First-principles data

r²SCAN predicts that the (112) surface of tetragonal Mn3Ge [I4/mmm] (ending in Mn3Ge over Mn3Ge) has a μ_loc (topmost Mn atoms) of 3.78 μB.
r2SCAN+U gives the (001) surface of triclinic CaCr₂(PO₄)₂ [P1̄] (top layer a half-occupied layer of Cr, then O, from the bulk band edges) a VBM depth below vacuum of 5.02 eV.